DFT results

1. double perovskite Ba2NiOsO6, Rb_Ba, 1/8 substitution: PBEsol substitution energy 3.24 eV
2. rhombohedral Y5N (R-3m), P_N, 1/4 substitution: PBEsol substitution energy 1.05 eV
3. La2Ni2SbP (P-6m2), Cu substituting for Ni (next to 3 Sb), 1 in 8: PBEsol substitution energy 0.29 eV
4. monoclinic SbS2 (C2/m), Te_Sb (site 2 of 2), 1/12 substitution: SevenNet-0+D3(BJ) (machine-learned potential) substitution energy 0.95 eV
5. tetragonal ScPd5As (P4/mmm), Al_As, 1/4 substitution: MACE-MPA-0 (machine-learned potential) substitution energy -0.48 eV
6. rhombohedral ordered In1.5Ga0.5O3 (R-3), Sn_Ga (site 1 of 2), 1/4 substitution: LDA (remark: doubtful: it includes the strain energy of another functional's geometry) substitution energy 1.27 eV
7. Ga6AsSb5 (C2), Zn substituting for Ga (next to 4 Sb), 1 in 24: r2SCAN (remark: doubtful) substitution energy 0.37 eV
8. monoclinic ordered Ga0.625Al0.375P (Cm), S_P (site 4 of 8), 1/16 substitution: HSE06 (remark: doubtful: it includes the strain energy of another functional's geometry) substitution energy 0.73 eV
9. monoclinic Ba3Pd2Zn4 (C2/m), Mg_Zn (next to 1 Pd and 2 Zn), 1/12 substitution: r2SCAN substitution energy 0.46 eV
10. rhombohedral IrNiGe2Si2 (R-3m), As_Ge, 1/8 substitution: PBEsol substitution energy 0.11 eV
11. hexagonal LaAuBi (P63/mmc), Pd_Au, 1/12 substitution: MS-PBEl (remark: doubtful: it includes the strain energy of another functional's geometry) substitution energy -0.04 eV
12. tetragonal BaAg2Zn2 (I4/mmm), Hg_Zn, 1/10 substitution: HSE06 substitution energy -0.41 eV
13. tetragonal Y5Pd4In (P4/mmm), La_Y (14-fold site), 1/20 substitution: r2SCAN substitution energy 0.34 eV
14. trigonal NbSi2 (P3112), W_Nb, 1/9 substitution: r2SCAN+SOC (remark: doubtful: it includes the strain energy of another functional's geometry) substitution energy 0.93 eV
15. monoclinic ScInTe3 (Cc), Mn_Sc, 1/6 substitution: rVV10 substitution energy 3.10 eV
16. trigonal Ba5V5O14 (P-3m1), S_V (site 2 of 3), 1/5 substitution: PBEsol (remark: doubtful) substitution energy 5.53 eV
17. tetragonal Mn2B (I4/mcm), Fe_Mn, 1/16 substitution: PET-OMat-S (machine-learned potential) substitution energy 0.28 eV
18. Mo2RuSe4 (P-1), S substituting for Se (site 4 of 4), 1 in 16: r2SCAN substitution energy -0.33 eV
19. monoclinic CaYAgS3 (C2/m), Cl_S (next to 4 Ag and 2 Y), 1/18 substitution: r2SCAN+D3(BJ)-ATM substitution energy 0.52 eV
20. cubic TiNb3 (Fm-3m), Zr_Ti, 1/8 substitution: PBEsol substitution energy 0.18 eV
21. Sr3BeN2O (P4/mmm), Mg substituting for Be, 1 in 4: MACE-MPA-0 (machine-learned potential) substitution energy 2.29 eV
22. Heusler MnCo2Si, Ga_Si, 1/8 substitution: AM05 (remark: doubtful: it includes the strain energy of another functional's geometry) substitution energy 0.83 eV
23. Pt4S4Se3Te (Pm), Bi substituting for S (site 3 of 4), 1 in 8: mBEEF (remark: doubtful: it includes the strain energy of another functional's geometry) substitution energy 0.58 eV
24. tetragonal InSn3Te4 (P4/mmm), Ge_Sn (site 1 of 2), 1/12 substitution: r2SCAN substitution energy 0.61 eV